## bare silicon (100) with p(2×2) dimer buckling, one impact of a neutral 50 eV Kr atom, incident along the normal, on a line that passes 1.79 Å from Si at the top and 0.84 Å from Si 1.4 Å below the top, slab at 0 K
r²SCAN molecular dynamics results
remark: not checked against measurements; one trajectory, not a mean
final kinetic energy of the scattered Kr atom: 1.39 eV
kinetic energy of reflected krypton normalised to its impact energy (E/E0): 2.8 %
outgoing angle of the reflected krypton atom with respect to the surface normal: 29 °
lab-frame scattering angle of reflected Kr w.r.t. its incident direction: 151 °

## clean m-HfO2(-111), one impact of a neutral 25 eV Kr atom, incident along the normal, aimed at a point 0.1 Å from the highest Hf atom, on a line that passes 1.69 Å from O at the top and 0.10 Å from Hf 0.9 Å below the top, slab at 0 K
r²SCAN molecular dynamics results
remark: not checked against measurements; the total energy wasn't well conserved; one trajectory, not a mean
final kinetic energy of the scattered Kr atom: 5.41 eV
kinetic energy of reflected krypton normalised to its impact energy (E/E0): 21.6 %